Simulation summary

| Compound | Symmetry | Case | Theory | Remark | Result |
|---|---|---|---|---|---|
| PtSSe | - | sheet | DFT (LDA) | doubtful | ionization potential (IP) 6.50 eV |
| Ca3CoGe5O14 | P321, #150 | - | DFT-r2SCAN | - | magnetization M 0.13 Bohr magnetons per atom |
| GaSbBN3 | P3m1, #156 | - | PET-OMAD-S (machine-learned potential) | without LO-TO splitting | highest-frequency Γ mode without LO–TO splitting 957 cm^-1 |
| Pd2Si | Fm-3m | +1% biaxial strain in the (001) plane | PET-OMat-S (machine-learned potential) | without LO-TO splitting | highest-frequency Γ mode without LO–TO splitting 303 cm^-1 |
| Pb2SSe | R-3m, #166 | - | vdW-DF-cx | - | average volume per atom 27.9 A^3/atom |
| Na2BiSbO4 | C2, #5 | C2 ordered phase, 67% dissimilar pairs | PBEsol+D3(BJ) | doubtful: it relaxed to a cell whose proportions differ from the given one's by over 8% | average volume per atom 14.3 A^3/atom |
| MgZrRuSn | F-43m, #216 | - | DFT-PBEsol | - | enthalpy of formation -0.24 eV per atom |
| Pb2TiRuO6 | P4/mmm, #123 | - | DFT-r2SCAN | - | magnetization M 0.20 Bohr magnetons per atom |